Task: estimate the r2SCAN meta-GGA result for Zr3Pd2Ga4 in C2/m.
Answer: Drude plasma frequency 2.90 eV, root-mean-square Fermi velocity 3.02 ×10⁵ m/s, ρ$_{0λ}$ product 19.4 ×10⁻¹⁶ Ω m², ω$_p$,min 2.34 eV, maximum plasma energy ħω_p 3.76 eV and product of resistivity and electron mean free path along the most favourable axis 11.6 ×10⁻¹⁶ Ω m²

Task: estimate the r2SCAN meta-GGA result for orthorhombic Ga$_4$Ir$_2$ZrSc in Amm2, orthorhombic.
Answer: Drude plasma frequency 4.01 eV, root-mean-square Fermi velocity 4.36 ×10⁵ m/s, ρ$_{0λ}$ product 14.4 ×10⁻¹⁶ Ω m², ω$_p$,min 2.90 eV, maximum plasma energy ħω_p 4.83 eV and product of resistivity and electron mean free path along the most favourable axis 9.91 ×10⁻¹⁶ Ω m²

Q: What does r²SCAN+U give for tetragonal NpY$_2$O$_6$ in P4$_2$/mnm, tetragonal?
A: The unsigned on-site spin magnetic moment (Np, w/ SOC) is 0.98 Bohr magnetons.

Q: What does r2SCAN meta-GGA give for orthorhombic AuIrTi in Cmcm, orthorhombic?
A: The unscreened Drude ħω_p is 3.66 eV, the smallest eigenvalue of the unscreened plasma frequency tensor is 2.38 eV, the lowest-energy plasmon is 11.88 eV, the solar absorptance of an opaque sample is 43 %, the visible light transmittance of a 10 nm film is 14 % and the hyperbolic window width is 0.00 eV.

Q: What does r2SCAN meta-GGA give for the 119Sn nuclear gamma resonance (NGR) spectrum of orthorhombic SnCo$_2$Zr$_2$ in Cmmm, orthorhombic?
A: The isomer shift at Sn nuclei (CaSnO$_3$ or SnO$_2$ standard) is 1.70 mm/s, the quadrupolar splitting for Sn is -1.47 mm/s, the V$_{zz}$(Sn) is 15.7 ×10²¹ V/m² and the EFG asymmetry (Sn) is 0.92.

Q: What does r2SCAN meta-GGA give for cubic Au$_4$SrSb in F$\bar{4}$3m, cubic?
A: The gold 5d occupation number per atom is 9.8, the barycentre of the filled part of the Au 5d band referenced to the Fermi energy is -4.37 eV, the antimony 5s occupation number per atom is 1.9, the barycentre of the filled part of the Sb 5s band referenced to the Fermi energy is -8.99 eV, the antimony 5p occupation number per atom is 3.9 and the barycentre of the filled part of the Sb 5p band referenced to the Fermi energy is -2.56 eV.

Task: estimate the r2SCAN meta-GGA result for orthorhombic CoHfAs in Pnma, orthorhombic.
Answer: optical absorption per unit volume of a small spherical particle in water between 400 and 700 nm 12 μm²/μm³ and optical absorption per unit volume of a small spherical particle in water between 700 and 1350 nm 3.6 μm²/μm³

Task: estimate the r²SCAN+rVV10 result for triclinic C$_7$H$_6$ClNS in P$\bar{1}$, triclinic.
Answer: average QTAIM charge of C 0.05 e, average QTAIM charge of H 0.21 e, average QTAIM charge of N -1.29 e, average QTAIM charge of S -0.07 e and average QTAIM charge of Cl -0.26 e